First-principles data

[r2SCAN ΔSCF on r2SCAN+rVV10 geometries] pristine W(110), surface W atom (bonded to 10 W, and to Cl and Ti of the adsorbate; level with the adsorbate-free surface's top heavy atom; one of 4 alike) beside intact adsorbed TiCl4, coverage 0.88 per nm² (remark: its lab check passed, but had no case like this; at best metastable, as a reacted form is lower): W 4f7/2 core-level binding energy relative to EF (calibrated against one experimental peak) = 31.20 eV, W 4f7/2 core-level shift with respect to the substrate line = -0.19 eV, W 4f7/2 BE shift from the substrate line (initial-state part only) = -0.08 eV, core-hole screening contribution to the W 4f7/2 BE shift relative to the substrate signal = -0.11 eV